DFT results

With BEEF-vdW on rescaled rev-vdW-DF2 geometries, we obtain for Al/Ni-terminated NiAl(110) with one Al atom 2.1 Å below the surface replaced by Sc (remark: the same calculation in rev-vdW-DF2 missed its lab check on pure metals) a substitutional energy of Sc at the Al site (μ_Sc and μ_Al from the pure solids) of 0.39 eV and an energy change on moving the impurity to this site from an equivalent site 4.2 Å below the surface of -0.13 eV.
With RPBE on rescaled rev-vdW-DF2 geometries, we obtain for the (111) face of iridium with one tungsten atom incorporated substitutionally in its first atomic layer (remark: the same calculation in rev-vdW-DF2 missed its lab check on pure metals) a substitutional energy of W at the Ir site (μ_W and μ_Ir from the pure solids) of -0.71 eV and an energy change on moving the impurity to this site from an equivalent site 4.4 Å below the surface of 0.54 eV.